Calculated properties

transition-state theory on rev-vdW-DF2//r2SCAN+rVV10 (no better than guessing on published processes) gives the initial uptake of RuO4 after the inhibitor butanethiol (100 Pa; a layer with a one-molecule gap in each cell wherever it stays) on bare TiN(100) versus amorphous Si3N4 with 4.3 NH2 and 4.3 NH per nm² (precursor at 10 Pa) (remark: this method missed its lab check on sticking probabilities; first steps on ideal surfaces, not a film's selectivity; one patch of a glass that a learned potential made; the limits are for a further step that takes 1 s or no time; the slab has a lower form; this approach missed its lab check on selectivity; uptake on TiN(100) is rough) a lower limit of the base-10 logarithm of the rate of uptake on TiN(100) relative to that on Si3N4 at 350 °C of 4.3 and an upper end of the estimated range of log10 of the TiN(100)-to-Si3N4 uptake rate ratio at 350 °C of 6.7.